First-principles data

We ran r²SCAN ΔSCF on r²SCAN+rVV10 geometries on a surface Hf atom (bonded to 6 O, and to N of the adsorbate; 1.8 Å below the adsorbate-free surface's top heavy atom; one of 2 alike) beside the adsorbed product of the step O-Zr(NMe2)3* + H2O → O-Zr(NMe2)2(OH)* + HNMe2 (earlier: Zr(NMe2)4 binds at O-H and loses NMe2 as HNMe2) on hydroxylated (-111) surface of monoclinic HfO2 with 2.3 terminal and 2.3 bridging OH groups per nm² (θ = 0.76 nm⁻²) (remark: its lab check passed, but had no case like this; its calibration, in a metal, may not carry over; the product may have lower forms; less sure for a transition metal in a compound) and found that its Hf 4f7/2 core-level binding energy (CLBE, from the surface's pre-adsorption vacuum level, aligned to one measured peak) is 21.33 eV.